Computed values

1. silanol-terminated SiO₂ (α-cristobalite, (101) face) with 4.9 single ≡Si–OH sites per nm², C atom (in C8H21HfN2S; bonded to 3 H and C; one of 4 alike) of the adsorbed product of the step O-Hf(NEt2)3* + H2S → O-Hf(NEt2)2(SH)* + HNEt2 (earlier: Hf(NEt2)4 binds at O-H and loses NEt2 as HNEt2), at a coverage of 0.61/nm²: HSE06 ΔSCF on r2SCAN+rVV10 geometries (remark: its lab check passed, but had no case like this; the product may have lower forms) BE(C 1s) relative to E_vac of the surface prior to adsorption (single-line experimental calibration) 289.84 eV